First-principles data

* BiCdKCl6(11-20) surface [P312], 3.5 Å slab: DFT-r2SCAN mean distance to the nearest neighbour 2.586 Å, distance between the film's outermost nuclei 3.120 Å, shortest distance between two atoms 2.406 Å
* Pd4PtMg [Cmmm]: PBEsol+DMFT largest lasting moment of a d shell in the paramagnet 0.059 μB, largest instantaneous moment of a d shell 0.652 μB, mass enhancement of the quasiparticles 1.073
* BiAgBa [P4/nmm]: DFT-HSE06 theoretical gap between filled and empty levels 0.000 eV
* YPt2Pd3 [R-3m], (0001) surface, 7.0 Å film: DFT-HSE06 work function 4.11 eV
* La2Pd4InSi3 [P-4m2], Au substituting for Pd (site 3 of 3), 1 in 16: OFR2 density of states within about 0.4 eV of the Fermi level 0.557 states/eV per atom
* In2NaI3(001) surface [Immm], 21.5 Å slab: DFT-HSE06 theoretical band gap 2.17 eV
* HgSr2Ge [Fm-3m]: AM05 theoretical band gap 0.00 eV
* SnPd4(100) surface [Fdd2], 7.2 Å slab: DFT-r2SCAN theoretical band gap 0.00 eV
* Rh5ZrSc4 [P4/mmm]: r2SCAN+SOC density of states within about 0.2 eV of the Fermi level 0.485 states/eV per atom
* Mn2NbZr [Fm-3m]: MS-PBEl net moment 0.06 μB per atom
* VO2 [C2/m]: DFT-PBEsol density of states within about 0.4 eV of the Fermi level 0.504 states/eV per atom, spin polarisation near the Fermi level 76.49 %, shear modulus (Hill average) 70.13 GPa, Young's modulus (Hill average) 183.4 GPa, largest spin moment on one atom 1.084 μB, Poisson's ratio (Hill average) 0.307
* ordered CuMg0.5Zn0.5P2O7 [C2]: DFT-HSE06 (remark: doubtful: two programs disagree under PBEsol) largest spin moment on one atom 0.807 μB, energy of mixing from CuZnP2O7 and CuMgP2O7 in the C2/c structure -1.175 meV/atom